{"compound": "monoclinic Ca4Cu3Zn5", "space_group": "Pm, No. 6", "method": "r²SCAN", "DOS at E_F [per eV per atom]": 0.489}
{"compound": "monoclinic Ta2WMo3P2", "space_group": "C2, No. 5", "method": "PBEsol", "DOS at E_F [per eV per atom]": 0.46}
{"compound": "orthorhombic U3Ir4Ge4", "space_group": "Immm, No. 71", "method": "r²SCAN", "DOS at E_F [per eV per atom]": 0.529}
{"compound": "rhombohedral NiRhO3", "space_group": "R-3, No. 148", "method": "r²SCAN", "DOS at E_F [per eV per atom]": 0.418}
{"compound": "Mn3GaAs", "space_group": "P4/nmm", "method": "r²SCAN", "DOS at E_F [per eV per atom]": 0.53}
{"compound": "tetragonal Mg2Zr", "space_group": "I4/mmm, No. 139", "method": "r²SCAN", "DOS at E_F [per eV per atom]": 0.41}
{"compound": "rhombohedral NiCoO3", "space_group": "R-3, No. 148", "method": "r2SCAN+rVV10", "DOS at E_F [per eV per atom]": 0.361}
{"compound": "CdZn2InTe4", "space_group": "R3m", "method": "r2SCAN+rVV10", "DOS at E_F [per eV per atom]": 0.123}
{"compound": "brunogeierite (Fe2GeO4)", "method": "r2SCAN+rVV10", "DOS at E_F [per eV per atom]": 0.505}
{"compound": "tetragonal KBaFe2O6", "space_group": "P4/mmm, No. 123", "method": "r²SCAN", "DOS at E_F [per eV per atom]": 0.30}
{"compound": "Sc2ZrO2S2", "space_group": "P63/mmc", "method": "r²SCAN", "DOS at E_F [per eV per atom]": 0.065}
{"compound": "trigonal CuTiSbTe2", "space_group": "P-3m1, No. 164", "method": "r2SCAN+D4", "DOS at E_F [per eV per atom]": 0.478}